crystal & symmetry & case & method & remark & result \\
\hline
B2 ScAg & Pm-3m & point defect Ta_Sc, site fraction 1/16 & PBE & - & density of states within about 0.4 eV of the Fermi level 1.053 states/eV per atom \\
TaWCo4 & P-6m2 & - & PBEsol & - & density of states within about 0.4 eV of the Fermi level 1.464 states/eV per atom \\
ordered Sn0.25Ge0.75 & P3m1 & point defect Sb_Sn, dopant: Sb, 11.1% & r2SCAN & doubtful & density of states within about 0.4 eV of the Fermi level 0.132 states/eV per atom \\
Pd4GeSi3 & Pm & Sb substituting for Si (site 2 of 3), under -3% of biaxial strain in the (010) plane (on the ordered crystal's own axes), 16.7% Sb & PBEsol & - & density of states within about 0.4 eV of the Fermi level 0.304 states/eV per atom \\
Mg6O4SeS & P-3m1 & point defect P_S, site fraction 1/4 & PBEsol & - & density of states within about 0.4 eV of the Fermi level 0.083 states/eV per atom \\
Ni6InSnBiSb & Pmm2 & - & revPBE & - & density of states within about 0.4 eV of the Fermi level 0.533 states/eV per atom \\
Hf4Ti2C3N3 & C2/m & point defect B_C (next to 2 Hf and 4 Ti), dopant: B, 16.7% & PBE & - & density of states within about 0.4 eV of the Fermi level 0.250 states/eV per atom \\
TiNbN2 & P4/mmm & - & LDA (VWN) & - & density of states within about 0.4 eV of the Fermi level 0.450 states/eV per atom \\
Pt3CuAl4 & R3 & neutral point defect v_Cu, periodic cell with 32 atoms & AM05 & doubtful & density of states within about 0.4 eV of the Fermi level 0.185 states/eV per atom \\
niobium monoboride & I4/mmm & - & PBEsol & - & density of states within about 0.4 eV of the Fermi level 0.213 states/eV per atom \\
CoPdNi & P3m1 & - & r2SCAN & - & density of states within about 0.4 eV of the Fermi level 1.009 states/eV per atom; spin polarisation near the Fermi level -70.44 %; largest spin moment on one atom 2.030 μB \\
LiAuAsCl & Pmmn & neutral point defect v_As, periodic cell with 32 atoms & r2SCAN & - & density of states within about 0.4 eV of the Fermi level 0.198 states/eV per atom \\